## Y4P3Se (I4/mmm)
HSE06 hybrid DFT results
remark: doubtful: it includes the strain energy of another functional's geometry
formation energy: -1.97 eV per atom

## monoclinic LaSbO₄ (C2/c)
GGA-PBEsol results
formation energy: -2.36 eV per atom

## trigonal Mo₃S₅Se (P3m1)
r²SCAN+D3(BJ)-ATM results
formation energy: -1.01 eV per atom

## tetragonal RuPt₂Zn (I-4m2)
rev-vdW-DF2 results
formation energy: -0.09 eV per atom

## tetragonal CaAg₂Se₄ (I4₁/a)
GGA-PBEsol results
formation energy: -0.50 eV per atom

## tetragonal ZrVBi (I4/mmm)
r2SCAN meta-GGA results
formation energy: -0.21 eV per atom

## In2SnTe3S2 (P1)
GGA-PBEsol results
formation energy: -0.21 eV per atom

## trigonal In₅ScN₆ (P31m)
DFT-LDA results
remark: doubtful: it includes the strain energy of another functional's geometry
formation energy: -0.50 eV per atom

## orthorhombic Mg₂GeO₄ (Imma)
vdW-DF-cx results
remark: doubtful: it includes the strain energy of another functional's geometry
formation energy: -2.42 eV per atom

## BaLaTeS (C2/m)
HSE06 hybrid DFT results
formation energy: -2.04 eV per atom

## KNaSe (P4/nmm)
DFT-LDA results
formation energy: -1.13 eV per atom

## orthorhombic HfTaMo₄ (Cmmm)
DFT-LDA results
remark: doubtful: it includes the strain energy of another functional's geometry
formation energy: -0.15 eV per atom

## hexagonal BaCuSn (P6₃/mmc)
r2SCAN meta-GGA results
formation energy: -0.44 eV per atom

## Pt5ZnAl2 (Cmmm)
rMS-RPBEl results
remark: doubtful: it includes the strain energy of another functional's geometry
formation energy: -0.84 eV per atom

## monoclinic C₂Si₃ (C2/m)
GGA-PBEsol results
formation energy: 0.29 eV per atom

## cubic HfRuSn (F-43m)
optB88-vdW results
formation energy: -0.33 eV per atom

## rhombohedral SnP₃ (R-3m)
GGA-PBEsol results
formation energy: -0.06 eV per atom

## trigonal RaCd₂Bi₂ (P-3m1)
r2SCAN meta-GGA results
formation energy: -0.51 eV per atom

## hexagonal V₄ZnAlN₂ (P-6m2)
GGA-PBEsol results
formation energy: -0.84 eV per atom

## tetragonal VB (I4₁/amd)
SCAN+rVV10 results
formation energy: -0.88 eV per atom
experiment: VB (Cmcm): formation enthalpy = -138.49 kJ/mol (298 K)

## trigonal InAlPAs (P3m1)
r²SCAN+rVV10+SOC results
remark: doubtful: it includes the strain energy of another functional's geometry
formation energy: -0.47 eV per atom

## rhombohedral Ga₂AsTe (R-3m)
PET-MAD-S 1.6 (machine-learned potential) results
formation energy: -0.15 eV per atom

## orthorhombic CoPtNi (Imm2)
DFT-LDA results
remark: doubtful: it includes the strain energy of another functional's geometry
formation energy: -0.04 eV per atom

## PbZn3Se3Te (R3m)
DFT-LDA results
formation energy: -0.46 eV per atom